First-principles data

According to r2SCAN+rVV10 on r2SCAN geometries, decohesion at a (111) layer of interstitial boron atoms in cubic copper (Fm-3m) (4.52 B per nm² or 1 per 4 primitive cells of the plane, neutral cell, cut between atomic planes 2.06 Å apart) (remark: not checked against measurements) has a segregation energy per B atom from the bulk to the relaxed fracture surface (negative for an embrittler) of -0.25 eV, a change in relaxed work of separation ΔW_sep/W_sep,0 relative to the pure crystal of -4.9 % and a relaxed W_sep (total for the two surfaces) of 3.54 J/m2.